Simulation summary

Calculations on AlEt3 adsorbed on bare Si(100), with buckled dimers (p(2×2)) (molecularly adsorbed at 0.85 per nm²) with HSE06-D3//r2SCAN+rVV10 (remark: the same calculation in r2SCAN+rVV10 missed its lab check; counts from the monomer, though the vapour can be largely dimers; at best metastable, as a reacted form is lower in r2SCAN+rVV10) yield an adsorption energy, defined as E(adsorbate/surface) − E(surface) − E(free adsorbate) of -1.58 eV.